| formula | symmetry | case | method | remark | result |
|---|---|---|---|---|---|
| AlN(0001) with Al on-top site coverages θ(OH) = 0.75 and θ(H<sub>2</sub>O) = 0.25 | - | band of the O-H stretch of weakly hydrogen-bonded OH bonded to Al (the lower in wavenumber of 2 such; 6 modes per cell), simulation cell of 1.0 nm² | r²SCAN+rVV10 | the slab has an unscreened polarization field; noisy force constants; rough for a hydrogen-bonded group | anharmonic wavenumber (Morse estimate) 3521 cm-1 |
| (111) face of bare rhodium | - | ordered monolayer of the carboxylic acid C12H24O2 (R-COOH → RCOO* + ½ H2, R = undecyl), packing density 4.02 molecules/nm², 1 per supercell | rev-vdW-DF2 | this kind of calculation missed its lab check; such changes were mostly too negative | change in work function on coating -1.48 eV |
| hafnium diboride (HfB<sub>2</sub>) | P6/mmm | interstitial oxygen diffusion | PBEsol on rescaled r²SCAN geometries | not checked against measurements | migration barrier for diffusion in three dimensions (without zero-point energy) 0.99 eV; migration barrier for diffusion in three dimensions (with zero-point energy from r2SCAN) 0.95 eV |
| amorphous indium gallium zinc oxide with an atomic ratio of In:Ga:Zn = 1:1:4 | - | Ga atom (bonded to 4 O; 3.85 Å from the defect) at an O vacancy with one H 4.2 Å away (charge -1; as H on metal; the missing O was bonded to 4 Zn; the metals nearest to the vacant site are Zn at 1.5 Å, Zn at 1.7 Å, In at 2.1 Å, Zn at 2.7 Å and Zn at 3.3 Å) | LAK on r²SCAN geometries | such values missed their lab check; a learned potential made the glass; it may ionize in a larger cell; metals trap two of the electrons, and in HSE06 such forms are almost never as stable as charge +1 | quadrupole coupling C_Q of ⁷¹Ga -13.8 MHz |
| interstitial O in amorphous Ga-Zn oxide (Ga:Zn = 2:1) | - | at a site where it rests at charge 0 as a peroxide ion, with O bonded to Ga at 1.90 Å, and O bonded to Zn at 2.05 Å, Zn at 2.08 Å, Ga at 2.19 Å | HSE06 | a learned potential made the glass; not checked against measurements, and a related check on crystals missed; one site in one model; includes a lasting rearrangement of the glass | transition level above valence band (0/-2) 1.87 eV |
| elemental iron (Fe) | Im-3m | (100) cleavage with Sn replacing Fe atoms at the fracture plane, Γ_Sn = 3.22 nm⁻² (1 per 4 primitive 2D cells), cell charge q = 0, cleaved between atomic planes spaced by 1.39 Å | PBEsol | - | traction (at a rigid opening of 2.2 Å) 8.04 GPa |
| amorphous Ga2O3 | - | O atom (bonded to 3 Ga at 1.85 to 1.95 Å) (the 2nd highest in coupling of 3 such), defect-free, quenched sample 6 | LAK on r²SCAN geometries | such values missed their lab check; a learned potential made the glass | quadrupole coupling C_Q of ¹⁷O 5.29 MHz |
| reaction Ir(acac)(CO)2* → Ir(acac)(CO)* + CO* on Ir(111) precovered with 2.5 acac per nm² | - | 1.61 nm² cell, acac: acetylacetonate | harmonic transition-state theory on r²SCAN+rVV10//rev-vdW-DF2 | the same calculation in rev-vdW-DF2 missed its lab check on clean surfaces' barriers; may be too fast, as any rise to the separated fragments isn't counted | log10 of the forward rate constant in s⁻¹ (200 °C) 12.0; log10 of the forward rate constant in s⁻¹ (300 °C) 12.2; log10 of the forward rate constant in s⁻¹ (400 °C) 12.4; log10 of the reaction probability per collision from the gas (300 °C, if the layer doesn't block it) 0.0 |
| Nb<sub>4</sub>N<sub>3</sub> | I4/mmm | F bound to the N vacancy, lowest-energy N site | r²SCAN | not checked against measurements; the lowest interstitial has a host atom off its site, which may take a high barrier to reach | log10 of the vacancies per host atom needed to trap half of the F (100 °C) -12.8; log10 of the vacancies per host atom needed to trap half of the F (400 °C) -7.0; log10 of the vacancies per host atom needed to trap half of the F (800 °C) -4.3 |
| CHOH adsorbed on Ru(10-15) precovered with 2.4 Me-amd per nm² | - | 1.69 nm² cell, Me-amd: N,N'-dimethylacetamidinate | r²SCAN+rVV10//rev-vdW-DF2 | the same calculation in rev-vdW-DF2 missed its lab check on clean surfaces; the clean surface's cell may differ in width | change in adsorption energy from the clean surface (positive if weaker) 0.08 eV |
| CuAu-I ordered In<sub>0.5</sub>Ga<sub>0.5</sub>As | P-4m2 | platinum substitutional on gallium, In and Ga in alternate (001) planes (the real alloy is mostly random), charge -1, atom: In with 4 As at 2.63 to 2.65 Å, 4.1 Å from the defect | PBEsol ΔSCF on r²SCAN geometries | such values missed their lab check, which had only other elements; one k-point can split like atoms by about 0.3 eV | core-level In 3d binding-energy shift (relative to the perfect crystal) -0.29 eV |
| the reaction Al(CH3O)I2* → AlI2* + CH3O* on Al-terminated D023-ZrAl3(110) | - | - | RPBE//rev-vdW-DF2 | this method puts whole depositions too far uphill | reaction energy (each species adsorbed separately) 0.16 eV |
| bare, unpassivated (101) surface of the anatase polymorph of TiO<sub>2</sub> | - | F atom (bonded to H, and to Ti of the surface; donating an H bond to O) of intact adsorbed HF, adsorbed at an areal density of 0.86/nm² | r²SCAN ΔSCF on r²SCAN+rVV10 geometries | its lab check passed, but had no case like this | core-level F 1s binding energy (from the vacuum level of the adsorbate-free surface, calibrated to one measured line) 692.54 eV |
| (111) face of bare platinum | - | ordered monolayer of the carboxylic acid C7H6O2 (R-COOH → RCOO* + ½ H2, R = phenyl) | rev-vdW-DF2 | this kind of calculation missed its lab check | packing density with the lowest energy per molecule (out of 3.75, 4.28 and 5) 5.00 molecules/nm² |
| hydroxylated monoclinic HfO<sub>2</sub> (-111) facet with 2.3 terminal OH and 2.3 μ-OH groups per nm² | - | Cl atom (bonded to In) of intact adsorbed InCl3, adsorbed at an areal density of 0.76/nm² | HSE06 ΔSCF on r²SCAN+rVV10 geometries | not checked against measurements | core-level Cl 2p3/2 binding-energy shift (relative to Cl bonded to In in gaseous InCl3) -2.49 eV |
| gaseous WCp2H | - | name: bis(cyclopentadienyl)hydridotungsten | binary-encounter-Bethe (BEB) theory on G0W0 levels//ωB97X-D3(BJ) | not checked against measurements | total electron-impact ionization cross section at 8 eV 1.06 Å²; total electron-impact ionization cross section at 10 eV 2.55 Å²; total electron-impact ionization cross section at 12 eV 4.95 Å²; total electron-impact ionization cross section at 15 eV 8.96 Å²; total electron-impact ionization cross section at 20 eV 15.8 Å²; total electron-impact ionization cross section at 30 eV 25.1 Å² |
| amorphous indium gallium zinc oxide with an atomic ratio of In:Ga:Zn = 5:1:3 | - | nearest metal to an H on metal at interstitial H (charge -1) | r²SCAN | such values missed their lab check; a learned potential made the glass; some sites include a lasting rearrangement of the glass; most sites probably have a lower form | size of the quadrupole coupling C_Q of ⁶⁷Zn (mean over 11 sites where that is Zn) 18.0 MHz; size of the quadrupole coupling C_Q of ⁶⁷Zn (lowest of 11 sites where that is Zn) 8.2 MHz; size of the quadrupole coupling C_Q of ⁶⁷Zn (highest of 11 sites where that is Zn) 32.3 MHz; scatter (1σ) of the size of the quadrupole coupling C_Q of ⁶⁷Zn (over 11 sites where that is Zn) 6.7 MHz; size of the quadrupole coupling C_Q of ⁶⁷Zn (mean over the 4 sites where it's bonded to 3 O and 1 H) 16.1 MHz; size of the quadrupole coupling C_Q of ⁶⁷Zn (mean over the 7 sites where it's bonded to 4 O and 1 H) 19.0 MHz |
| amorphous Si<sub>3</sub>N<sub>4</sub> with NH<sub>2</sub> and NH surface densities of 4.3 and 4.3 nm⁻² | - | etch step (*N)2(*NH)Si(NH2) + HF(g) → (*N)2(*NH)SiF + NH3(g) (HF replacing NH2, with a neighbouring group of the surface as the proton's relay), Si site with initial Si-N bond lengths of 1.71, 1.71, 1.81 and 1.85 Å, cleavage of the 1.71 Å bond, 1.16 nm² surface cell | rev-vdW-DF2//r²SCAN+rVV10 | not checked against measurements; a proton is already shared or passed in the adsorbed state; one patch of a glass that a learned potential made; one site of one small amorphous model; the surface is metastable, as it has a lower form | adsorption energy before reaction (negative if bound) -0.92 eV |
| monoclinic zirconium oxide | P2<sub>1</sub>/c | germanium substitutional on zirconium paired with a titanium substitutional on zirconium, charge +1, spin 1/2, about C1 symmetry, nucleus: Zr with 7 O at 2.02 to 2.32 Å, 2.23 Å from the atom with the most spin | HSE06 | a lower, rearranged state exists; the isotropic part is numerically unsure by about 3 MHz; the isotropic part lacks core polarization | isotropic ⁹¹Zr hyperfine coupling a 7.22 MHz |
| O migration toward the Si-terminated (021) face of ZrSi<sub>2</sub> from below | - | axes c < a < b, the most weakly bound atom of an adsorbed layer of 4.9 O atoms/nm² (3 per cell), with the others left on the surface, from its most stable site up to 2.58 Å deep to that on the surface | rev-vdW-DF2 + harmonic transition-state theory | not checked against measurements | log10 of the rate constant in s⁻¹ (200 °C) 5.8; log10 of the rate constant in s⁻¹ (300 °C) 7.1; log10 of the rate constant in s⁻¹ (400 °C) 8.0 |
| amorphous In-Zn oxide (In:Zn = 5:1) | - | O atom (bonded to 4 In at 2.10 to 2.31 Å), defect-free, quenched sample 6 | r²SCAN with semicore states | such values missed their lab check; a learned potential made the glass | quadrupole coupling C_Q of ¹⁷O -2.07 MHz |
| adsorbate-free α-Al<sub>2</sub>O<sub>3</sub>(1-102) | - | ordered monolayer of the thiol C6H6S (R-SH → RS* + H*, R = phenyl, H* on a surface anion), packing density 2.74 molecules/nm², 2 per supercell | rev-vdW-DF2 | this kind of calculation missed its lab check; such tilts were far too large | mean tilt of the tails from the surface normal 72.5 degrees |
| F-terminated Si(100)-(2×1) (one F per dimer atom) | - | etch step (*Si)CF3 → *SiF + CF2(g) (CF2 leaving; once the site has reacted with 2 F2; C in place of the reacting Si atom), in-plane cell area of 1.18 nm² | rev-vdW-DF2//r²SCAN+rVV10 | r2SCAN+rVV10 missed its lab check on barriers; a lower path may exist; other bonds change too; the saddle covers only part of the step | activation barrier (from an intermediate) 1.31 eV |
| amorphous gallium zinc oxide with an atomic Ga:Zn ratio of 1:1 | - | Zn atom (with a share of the trapped electrons; neighbours O at 1.96, 2.01 and 2.13 Å; nearest metal Zn at 2.41 Å; 2.05 Å from the defect) at an O vacancy with one H 2.2 Å away (charge -1; as H on metal; the missing O was bonded to 1 Ga and 3 Zn; the metals nearest to the vacant site are Zn at 1.5 Å, Zn at 1.9 Å, Zn at 2.1 Å, Ga at 2.3 Å and Ga at 3.4 Å) | LAK ΔSCF on r²SCAN geometries | not checked against measurements; a learned potential made the glass; the structure isn't a minimum in HSE06; metals trap two of the electrons; without the cell's charged background, about 0.2 eV higher per unit of positive charge | core-level Zn 2p binding-energy shift (relative to its element's mean in the defect-free film) -0.19 eV |